Computed values

[LAK on r2SCAN geometries] a-InGaZnO4 (low density, 5.53 g/cc), Zn atom (bonded to 3 O at 1.88 to 2.00 Å), defect-free, melt-quenched sample 5 (remark: such values missed their lab check; a learned potential made the glass): ⁶⁷Zn quadrupole coupling C_Q (eQV_zz/h) = 48.9 MHz
[HSE06 (relaxed in HSE06)] O-site N in amorphous Ga-Zn mixed oxide ([Ga]:[Zn] = 1:5), at an O site with original bond lengths of 1.80 and 1.82 Å (Ga–O) and 1.96 Å (Zn–O) (remark: a learned potential made the glass; not checked against measurements, and a related check on crystals missed; the RPA puts such levels lower in energy; one site in one model; includes a lasting rearrangement of the glass): (+/−) thermodynamic transition level below the conduction band edge = 1.18 eV
[r2SCAN ΔSCF on r2SCAN+rVV10 geometries] H-covered Si(100)-p(2×1) with all dimers doubly occupied (one H per dimer Si), Cl atom (in Cl3In; bonded to In; one of 2 alike) of reacted InCl3 (inserted into a surface Si-Si bond), θ = 0.85 nm⁻² (remark: its lab check passed, but had no case like this; other products may be lower): chlorine 2p3/2 ionisation energy referred to the adsorbate-free surface's vacuum level after calibration against a single measured line = 202.71 eV
[r2SCAN+rVV10] gaseous zinc dichloride (ZnCl2), Zn atom (bonded to 2 Cl), free molecule: zinc–chlorine bond length = 2.05 Å
[r2SCAN meta-GGA] polar orthorhombic (Pca21) Hf0.5Zr0.5O2 with Ga on 6.25% of the cation sites and compensating vacancies on 1.56% of the O sites, (001) film at 0% biaxial strain, one quasi-random Hf15Zr15Ga2O63 cell, single domain, axis 1 the long one and 3 along the polarization as counted from fluorite (remark: not checked against measurements): piezoelectric tensor component e33 = -1.13 C/m², piezoelectric tensor component e31 = -1.85 C/m², piezoelectric tensor component e32 = -1.60 C/m², piezoelectric tensor component e15 = -0.30 C/m², piezoelectric tensor component e24 = 0.87 C/m²
[r2SCAN meta-GGA] β-Ga2O3 (C2/m), oxygen-site carbon, O site, CN = 3 (Ga), d_avg = 1.91 Å, M = 0 μB (q = +2), 1 μB (q = +1), metastable at q = +1 (remark: one charge is never the lowest (negative U); the host also self-traps holes; such energies were too low in their lab check): photon energy of vertical emission on hole capture at charge +1, if radiative = 0.54 eV
[HSE06 on r2SCAN geometries] a-InGaZnO (In:Ga:Zn = 3:1:2), O atom (bonded to 3 In and 1 Zn; 3.00 Å from the defect) at an O vacancy holding one H (charge +1; as H on metal; the missing O was bonded to 3 In; nearest metals In at 2.0 Å, In at 2.0 Å, In at 2.2 Å, Ga at 3.5 Å and Zn at 3.7 Å) (remark: such values missed their lab check; a learned potential made the glass; the sign means little, as η is near 1): ¹⁷O quadrupolar coupling constant C_Q = 1.73 MHz
[transition-state theory on r2SCAN+rVV10] bare copper(111), reaction Hf(NEtMe)4 → Hf(NEtMe)3* + NEtMe* (Hf(NEtMe)4 = tetrakis(ethylmethylamido)hafnium), surface cell area 1.48 nm², p = 10 Pa (remark: this method missed its lab check on sticking probabilities): log₁₀ of the Arrhenius prefactor for the surface reaction starting from the adsorbed state, in s⁻¹, at 250 °C = 12.1, log10(k/s⁻¹) from the adsorbed state at 250 °C = 8.3
[r2SCAN+rVV10] amorphous HfO2 film surface with an areal OH density of 6.7/nm², reaction O-H* + Hf(MeCp)2Me2 → O-Hf(MeCp)2Me* + CH4 (Hf(MeCp)2Me2 = dimethylbis(methylcyclopentadienyl)hafnium) at a full inhibitor layer of aniline (bound by aniline + OH* → C6H6N* + H2O; 4.2 per nm²), 1.19 nm² periodic slab model (remark: not checked against measurements; crowded by its periodic images; from a constrained structure, not a true saddle; one patch of a glass that a learned potential made): activation barrier from the adsorbed state = 5.09 eV
[PBE0-D3(BJ)/SMD//B3LYP-D4] aqueous cleavage of the Si-F bond of Si(OSiH3)3-F (a cluster model of fluorinated SiO2) by NH3, 3 extra explicit H2O, [etchant] = 1 M, associative pathway (remark: this method missed its lab check; the change with temperature is unreliable): log10(k_Eyring/s⁻¹) per bond at 80 °C with 1 mol/L etchant = -2.5
[DFT (PBEsol)] polar orthorhombic (Pca21) HfO2 with Al on 3.12% of the cation sites and F on 1.56% of the anion sites, σ = 0, one Hf31AlO63F SQS supercell, coherent polarization reversal with polar/spacer layer exchange (remark: not checked against measurements): polarization reversal barrier = 76.5 meV per formula unit, energy difference between the reversed and initial states at fixed dopant positions = 14.7 meV per formula unit, spontaneous polarisation along c, taken as half the switched charge = 50.6 μC/cm²
[rev-vdW-DF2 on r2SCAN+rVV10 geometries] borophosphosilicate glass (BPSG) with 3 B and 2 P atoms per 14 Si atoms (Si28B6P4O75 cell), reaction B-O + H2 → B-H + H-O of one molecule with one B-O bond, one typical site, d(B–O) = 1.37 Å, ∠B–O–Si = 138°, attacked B coordination 3 O, leaving O coordination 1 B + 1 Si (remark: barely checked against measurements; the glass is a bond-switching model; probably about 0.2 eV too low, to judge by coupled cluster on molecules): transition state energy ETS (referenced to the free gas and pristine glass) = 2.12 eV, activation energy relative to the molecule's lowest-energy state next to the bond = 2.18 eV